Computed values

crystal; space group; theory; ΔEf [eV/atom]; expt.
Ca7Sc2O10; C2/m; r2SCAN meta-GGA; -3.37; -
orthorhombic Be5Pd2Rh4; Cmmm, orthorhombic; r2SCAN meta-GGA; -0.50; -
SiC; Pbca; HSE06 hybrid DFT; -0.18; SiC (phase not stated): formation enthalpy = -65.3 kJ/mol (298 K, marked uncertain)
triclinic CuGa2HO4; P1, triclinic; r²SCAN+D4; -1.47; -
GaAlS3; Pnma; r²SCAN+rVV10; -1.04; -
orthorhombic Br4RuSc3; Pnma, orthorhombic; r²SCAN+rVV10; -1.46; -
ZnCN2; I-42d; HSE06 hybrid DFT; -0.09; -
Na6Ca4(O2)(SO4)6; P3; r2SCAN meta-GGA; -2.16; -
monoclinic Ga3NaS12Y14; Cm, monoclinic; r2SCAN meta-GGA; -1.96; -
monoclinic AlGe6Pt8Sn; Pm, monoclinic; OFR2; -0.54; -
monoclinic As6Sn5; C2/m, monoclinic; r2SCAN meta-GGA; 0.07; -
Pb3In2Te3I2; Cmcm; r2SCAN meta-GGA; -0.45; -
Rb2Li2BaNiAs2S2; Pmma; r²SCANh; -1.18; -
hexagonal BP (boron phosphide); P6_3mc, hexagonal; HSE06 hybrid DFT; -0.49; BP (phase not stated): formation enthalpy = -27.6 kcal/mol (298 K, crystalline, fluorine bomb calorimetry)
monoclinic C2KN4Ta4; P2_1/m, monoclinic; r2SCAN meta-GGA; -0.91; -
cubic Co8Mn3Si5; Pm-3m, cubic; r2SCAN meta-GGA; -0.48; -
tetragonal Be2MgTe5Zn2; I-4m2, tetragonal; SCAN; -0.53; -
trigonal CaLi2O2; P-3m1, trigonal; r2SCAN meta-GGA; -2.46; -
orthorhombic Al2Cu4Y3; Amm2, orthorhombic; r2SCAN meta-GGA; -0.38; -
monoclinic Al12Au3Cu2Si; C2/m, monoclinic; r2SCAN meta-GGA; -0.30; -
tetragonal ordered ZnTe0.5S0.5; I-42d, tetragonal; r²SCAN+rVV10; -0.72; -
monoclinic F28InK11Zn8; C2/m, monoclinic; r²SCAN+rVV10; -2.83; -
triclinic C17CsSc22; P-1, triclinic; r2SCAN meta-GGA; -0.52; -
rhombohedral Cu4NiSb2; R-3m, rhombohedral; r2SCAN meta-GGA; 0.05; -